Co2Hf3Si4 [C2/m], (110) surface, 14.2 Å film | HSE | theoretical bandgap energy: 0.00 eV
thallium triiodide [No. 62], (001) slab, 19.1 Å film | optPBE-vdW | theoretical bandgap energy: 1.86 eV
Ag2BaSb2 [No. 129], (110) slab, 9.5 Å film | PBEsol+D3(BJ) | theoretical bandgap energy: 0.00 eV
ZnMgSr4As4 [No. 8] | M06-SX | theoretical bandgap energy: 1.51 eV